Within r²SCAN, the (11-20) face of CuPt-type In0.5Ga0.5P (8.0 Å thick layer) is found to have an ionisation energy of 5.5 eV.
The (0001) face of Sr3CrN3 (P6_3/m) (10.4 Å thick layer) was studied in r²SCAN, where its ionisation energy equals 2.4 eV.
Within PBE+D3(BJ), a free-standing 2D crystal of ordered Hf0.5Zr0.5S2 (P2/m) (3 monolayers) is found to have an ionisation energy of 6.3 eV.
Within r²SCAN, germanium on a lattice site (Ge_P) in a sheet of P (sublattice concentration 1/32) is found to have an ionisation energy of 6.0 eV.
The (010) face of GaAlSe3 (Cm) (7.6 Å thick layer) was studied in vdW-DF, where its ionisation energy equals 5.2 eV.
The (11-20) face of ordered Sn0.25Si0.75 (P3m1) (6.0 Å thick hydrogen-passivated film) was studied in HSEsol, where its ionisation energy equals 5.5 eV.
A free-standing 2D crystal of bulk Janus 3R-MoSSe (3 monolayers) was studied in PBE+D3(BJ) (remark: doubtful), where its ionisation energy equals 3.9 eV.
Within optB88-vdW, the (110) surface of Rb2SiF6 (Fm-3m) (6.1 Å film) is found to have an ionisation energy of 8.1 eV.
The (001) face of Al4GeO8 (C2/m) (22.8 Å thick layer) was studied in r²SCAN, where its ionisation energy equals 6.9 eV.
A free-standing 2D crystal of MgBr2 was studied in PW91, where its ionisation energy equals 7.5 eV.
The (11-20) face of ordered In0.5Al0.5Sb (R3m) (6.7 Å thick layer) was studied in r²SCAN, where its ionisation energy equals 4.9 eV.
Within vdW-DF-C09, a free-standing 2D crystal of litharge (PbO) (layer number N = 1) is found to have an ionisation energy of 4.4 eV.
A free-standing 2D crystal of SnO2 (P6_3mc) (5 monolayers) was studied in rev-vdW-DF2 (remark: doubtful), where its ionisation energy equals 8.5 eV. Measurements on SnO2 (P42/mnm) find an ionisation energy of 8.6 eV.
A free-standing 2D crystal of ordered InTe0.25Se0.25S0.5 (Cm) (2 monolayers) was studied in rev-vdW-DF2 (remark: doubtful), where its ionisation energy equals 5.6 eV.
The (100) face of K2MgCl4 (I4/mmm) (4.9 Å thick layer) was studied in HSE06@PBE, where its ionisation energy equals 7.5 eV.
Within rev-vdW-DF2, a free-standing 2D crystal of ordered GaTe0.5Se0.5 (R3m) (3 monolayers) (remark: doubtful) is found to have an ionisation energy of 4.7 eV.
Within GGA-PBE, the (10-10) surface of wurtzite CuCl (P63mc) (16.6 Å film) is found to have an ionisation energy of 5.2 eV.
The (100) face of β-GaAlO3 (C2/m) (6.0 Å thick layer) was studied in HSE06@PBE, where its ionisation energy equals 8.6 eV.
A free-standing 2D crystal of BiSbSeTe2 (C2/m) (layer number N = 1) was studied in DFT-LDA, where its ionisation energy equals 5.3 eV.
The (11-20) face of LaLuO3 (P3m1) (7.5 Å thick layer) was studied in GGA-PBE, where its ionisation energy equals 4.2 eV.
Within r²SCAN, the (010) face of Ge2ScSbTe5 (Cm) (11.9 Å thick layer) is found to have an ionisation energy of 4.8 eV.
A free-standing 2D crystal of Sb2SeTe2 (R3m) (layer number N = 1) was studied in PBE+D3(BJ) (remark: doubtful), where its ionisation energy equals 4.9 eV.
Within PW91, a free-standing 2D crystal of BiScInSbTe6 is found to have an ionisation energy of 5.2 eV.
Within r2SCAN+D4, a (001)-cut slab of BaCl2 (roughly 9 Å in thickness, outermost Cl sites occupied by I) is found to have an ionisation energy of 6.7 eV.